At the DFT (r2SCAN) level, the (100) surface of Cu2SiSeS2 (space group Imm2) (ending in Cu2SiSeS2 over Cu2SiSeS2, from the bulk band edges) shows an EA of 4.5 eV.
At the hybrid DFT (HSE06) level, the (001) surface of C4H14Br4N2Pb (space group P-1) (ending in 2 H over 2 H and N, from the bulk band edges) shows an EA of 2.3 eV.
According to r2SCAN+rVV10, the (101) face of orthorhombic arsenic dioxide (AsO2) (space group Pnma) (outermost layer As, subsurface 2 O, from the bulk band edges) has an EA of 3.4 eV.
According to r2SCAN+rVV10, the (100) surface of TlAlI4 (space group P21/c) (ending in 2 I over Tl, from the bulk band edges) has an EA of 2.7 eV.
According to DFT (r2SCAN), the (102) surface of NdBi2O4Cl (space group P4/mmm) (ending in O over O and Bi, from the bulk band edges) (remark: 4f levels left out) has an EA of 4.3 eV.
At the hybrid DFT (HSE06) level, the (001) surface of WO3 (space group P212121) (ending in O over WO2, from the bulk band edges) shows an EA of 5.9 eV. Experiment gives WO3 (P21/c) an electron affinity of 6.4 eV.
According to r2SCAN+rVV10, the (110) face of cubic Zn3BeTe4 (zinc beryllium telluride) (space group P-43m) (outermost layer ZnBeTe2, subsurface Te, from the bulk band edges) has an EA of 3.2 eV.
According to DFT (r2SCAN), the (001) face of monoclinic MgSi16O32 (space group P2/m) (outermost layer 2 O, subsurface Si2O, Si2O and 2 O, from the bulk band edges) has an EA of 1.6 eV.
At the hybrid DFT (HSE06) level, the (110) face of monoclinic lutetium pyrosilicate (Lu2Si2O7) (space group C2/m) (outermost layer 2 O, subsurface Lu, from the bulk band edges) shows an EA of 1.7 eV.
According to DFT (r2SCAN), the (112) face of tetragonal Cs2CuF6 (cesium copper fluoride) (space group I4/mmm) (outermost layer 2 F, subsurface Cs2CuF2, from the bulk band edges) has an EA of 7.6 eV.
According to hybrid DFT (HSE06), the (001) surface of Mg2Ni3O8 (space group C2/m) (ending in O over O and 2 Ni, from the bulk band edges) has an EA of 5.8 eV.
According to r2SCAN+rVV10, the (001) face of monoclinic Sn2Te5 (tin telluride) (space group C2/m) (outermost layer half a plane of Te, subsurface Te and Sn, from the bulk band edges) has an EA of 4.5 eV.